First-principles data

InGaSSe [P-6m2] (+0.75% biaxial strain in the (0001) plane) was studied in r2SCAN+D4, where its average volume per atom equals 25.8 Å3/atom.